compound, case, functional, lowest zone-center optical phonon frequency (negative if imaginary) [cm⁻¹]
hexagonal hafnium diboride, +2% uniaxial strain along [0001], AM05, 445.3